Calculated properties

Within PBEsol (partly with r2SCAN force constants) + T-matrix, Cl on C's site in C in Fd-3m (charge +2, 1 unpaired electron) (remark: not checked against measurements; leaves out scattering by the defect's spin or reorientation; from a small supercell, whose images affect the defect strongly; the force constants are rough) is found to have a first (lowest) phonon-scattering resonance frequency, from phase shifts, whether sharp or broad of 5.0 THz.